transition-state theory on rev-vdW-DF2//r²SCAN+rVV10 run on methylated a-SiO₂ slab modeling SiOCH, bearing 2.8 Si-CH₃ groups and 1.4 OH groups per nm², reaction Ru(tmm)(CO)3 → Ru(tmm)(CO)2* + CO (Ru(tmm)(CO)3 = tricarbonyl(trimethylenemethane)ruthenium) at a full inhibitor layer of butyltrihydroxysilane (bound by Si(nBu)(OH)3 → SiC4H11O3* + H*; 2.8 per nm²), less one molecule per cell,, 1.45 nm² supercell, gas pressure 10 Pa (remark: not checked against measurements; from a constrained structure, not a true saddle; one patch of a glass that a learned potential made; the slab may have a lower form; with estimated vibrations) finished: log10 of the site-normalised net rate (s⁻¹) at 150 °C, parallel reactions not considered = -18.4, log10 of the site-normalised net rate (s⁻¹) at 250 °C, parallel reactions not considered = -15.0, log10 of the site-normalised net rate (s⁻¹) at 350 °C, parallel reactions not considered = -12.7